First-principles data

An osmium substitutional on titanium in tetragonal TiSrO₃ (I4/mcm) (charge +2, spin 1, about C1 symmetry, nucleus: O with 1 Os at 1.88 Å, 1 Ti at 2.12 Å and 2 Sr at 2.71 to 2.79 Å, 1.88 Å from the atom with the most spin, mean of 2 alike) was studied in DD-PBE0 on HSE06 geometries (remark: some of the distortion may be the host's own), where its ¹⁷O isotropic hyperfine coupling constant equals -2.17 MHz, its ¹⁷O dipolar hyperfine coupling T (A∥ = a_iso + 2T) equals -8.60 MHz and its spin-up minus spin-down electron count in the atom's Voronoi cell equals 0.094 electrons.

A magnesium substitutional on hafnium adjacent to a scandium substitutional on hafnium in HfO₂ (Pca2₁) (charge 0, spin 1/2, about C1 symmetry, nucleus: O with 2 Hf at 2.05 to 2.07 Å and 1 Sc at 2.16 Å, 2.67 Å from the atom with the most spin) was studied in DD-PBE0 on HSE06 geometries (remark: a lower, rearranged state exists; the electron may be partly the host's own), where its ¹⁷O isotropic hyperfine coupling constant equals -6.92 MHz, its ¹⁷O dipolar hyperfine coupling T (A∥ = a_iso + 2T) equals -8.91 MHz, its oxygen-17 quadrupole coupling constant (QCC) equals 0.74 MHz and its spin-up minus spin-down electron count in the atom's Voronoi cell equals 0.050 electrons.

Within PBEsol on HSE06 geometries, a silver substitutional on gallium in β-Ga₂O₃ (C2/m) (charge 0, spin 1, on the Ga site with 6 O at a mean 2.00 Å, about Cs symmetry, nucleus: O with 3 Ga at 1.87 to 2.08 Å and 1 Ag at 2.12 Å, 2.12 Å from the atom with the most spin) is found to have a ¹⁷O isotropic hyperfine coupling constant of -25.0 MHz, a ¹⁷O dipolar hyperfine coupling T (A∥ = a_iso + 2T) of -15.4 MHz, an oxygen-17 quadrupole coupling constant (QCC) of 1.94 MHz and a spin-up minus spin-down electron count in the atom's Voronoi cell of 0.187 electrons.

Within PBEsol on HSE06 geometries, a hafnium substitutional on zirconium adjacent to a tantalum substitutional on zirconium in monoclinic ZrO₂ (P2₁/c) (charge 0, spin 1/2, about C1 symmetry, nucleus: O with 1 Ta at 2.01 Å and 2 Zr at 2.10 to 2.16 Å, 2.01 Å from the atom with the most spin) is found to have a ¹⁷O isotropic hyperfine coupling constant of 3.39 MHz, a ¹⁷O dipolar hyperfine coupling T (A∥ = a_iso + 2T) of -1.98 MHz, an oxygen-17 quadrupole coupling constant (QCC) of -1.37 MHz and a spin-up minus spin-down electron count in the atom's Voronoi cell of 0.022 electrons.

Within DD-PBE0 on HSE06 geometries, an aluminum substitutional on yttrium in cubic Y₂O₃ (charge +1, spin 1/2, on the Y site with 6 O at a mean 2.28 Å, about C1 symmetry, nucleus: O with 4 Y at 2.23 to 2.36 Å, 2.76 Å from the atom with the most spin) is found to have a ¹⁷O isotropic hyperfine coupling constant of -13.3 MHz, a ¹⁷O dipolar hyperfine coupling T (A∥ = a_iso + 2T) of -10.8 MHz, an oxygen-17 quadrupole coupling constant (QCC) of 1.00 MHz and a spin-up minus spin-down electron count in the atom's Voronoi cell of 0.060 electrons.

Within DD-PBE0 on HSE06 geometries, a carbon substitutional on silicon adjacent to a sulfur substitutional on oxygen in alpha-quartz SiO₂ (P3₂21) (charge -1, spin 1/2, about C1 symmetry, nucleus: O with 1 C at 1.36 Å and 1 Si at 1.63 Å, 1.36 Å from the atom with the most spin) (remark: a lower, rearranged state exists) is found to have a ¹⁷O isotropic hyperfine coupling constant of -13.4 MHz, a ¹⁷O dipolar hyperfine coupling T (A∥ = a_iso + 2T) of -17.6 MHz, an oxygen-17 quadrupole coupling constant (QCC) of -9.35 MHz and a spin-up minus spin-down electron count in the atom's Voronoi cell of 0.087 electrons.

A gallium substitutional on hafnium adjacent to an yttrium substitutional on hafnium in ordered Hf₀.₅Zr₀.₅O₂ (Pc) (polar orthorhombic phase, Hf and Zr in alternate (001) planes, charge -1, spin 1/2, about C1 symmetry, nucleus: O with 1 Hf at 2.05 Å, 1 Ga at 2.10 Å, 1 Zr at 2.19 Å and 1 O at 2.33 Å, 2.33 Å from the atom with the most spin) was studied in DD-PBE0 on HSE06 geometries (remark: a lower, rearranged state exists), where its ¹⁷O isotropic hyperfine coupling constant equals -49.7 MHz, its ¹⁷O dipolar hyperfine coupling T (A∥ = a_iso + 2T) equals -47.8 MHz, its oxygen-17 quadrupole coupling constant (QCC) equals -4.13 MHz and its spin-up minus spin-down electron count in the atom's Voronoi cell equals 0.292 electrons.

Within HSE06 hybrid DFT, a lithium substitutional on zinc adjacent to a lithium substitutional on zinc in zincite (ZnO) (charge -1, spin 1/2, about C1 symmetry, nucleus: O with 3 Zn at 1.93 to 1.94 Å and 1 Li at 1.95 Å, 3.0 Å from the atom with the most spin) is found to have a ¹⁷O isotropic hyperfine coupling constant of -6.70 MHz, a ¹⁷O dipolar hyperfine coupling T (A∥ = a_iso + 2T) of -6.10 MHz, an oxygen-17 quadrupole coupling constant (QCC) of 2.55 MHz, an asymmetry parameter of the electric-field-gradient (EFG) tensor of 0.20, a spin-up minus spin-down electron count in the atom's Voronoi cell of 0.034 electrons and a s-projected spin magnetization within the atom's PAW sphere of 0.001 electrons.

An interstitial rhodium atom in corundum (Al₂O₃) (charge 0, spin 1/2, about C1 symmetry, nucleus: O with 4 Al at 1.82 to 2.20 Å and 1 Rh at 2.10 Å, 2.1 Å from the atom with the most spin) was studied in PBEsol on HSE06 geometries, where its ¹⁷O isotropic hyperfine coupling constant equals -32.9 MHz, its ¹⁷O dipolar hyperfine coupling T (A∥ = a_iso + 2T) equals -11.6 MHz, its oxygen-17 quadrupole coupling constant (QCC) equals 1.58 MHz and its spin-up minus spin-down electron count in the atom's Voronoi cell equals 0.071 electrons.

A magnesium substitutional on silicon adjacent to an interstitial oxygen atom in 4H-SiC (4H polytype, charge +1, spin 1/2, on the quasi-cubic site of Si, about C1 symmetry, nucleus: O with 1 C at 1.31 Å, 1 Si at 1.70 Å and 1 Mg at 1.99 Å, part of the defect, 2.96 Å from the atom with the most spin) was studied in r2SCAN on HSE06 geometries (remark: rough, as it's sensitive to the k-mesh; in a test radical the isotropic part was over 25% off the all-electron value), where its ¹⁷O isotropic hyperfine coupling constant equals 4.57 MHz and its ¹⁷O dipolar hyperfine coupling T (A∥ = a_iso + 2T) equals -2.02 MHz.

Within DD-PBE0 on HSE06 geometries, a lithium substitutional on magnesium adjacent to a sodium substitutional on magnesium in rock-salt MgO (charge 0, spin 1, about C2v symmetry, nucleus: O with 6 Mg at 2.10 to 2.17 Å, 2.73 Å from the atom with the most spin, mean of 2 alike) (remark: HSE06, which gave the structure, may spread the hole too far) is found to have a ¹⁷O isotropic hyperfine coupling constant of -8.11 MHz, a ¹⁷O dipolar hyperfine coupling T (A∥ = a_iso + 2T) of -9.26 MHz, an oxygen-17 quadrupole coupling constant (QCC) of -2.20 MHz and a spin-up minus spin-down electron count in the atom's Voronoi cell of 0.107 electrons.

Within DD-PBE0 on HSE06 geometries, a sulfur substitutional on oxygen in alpha-quartz GeO₂ (P3₁21) (charge +1, spin 1/2, about C1 symmetry, nucleus: O with 2 Ge at 1.74 to 1.75 Å, 2.98 Å from the atom with the most spin) (remark: a lower, rearranged state exists) is found to have a ¹⁷O isotropic hyperfine coupling constant of -9.96 MHz, a ¹⁷O dipolar hyperfine coupling T (A∥ = a_iso + 2T) of -3.98 MHz, an oxygen-17 quadrupole coupling constant (QCC) of -7.48 MHz and a spin-up minus spin-down electron count in the atom's Voronoi cell of 0.024 electrons.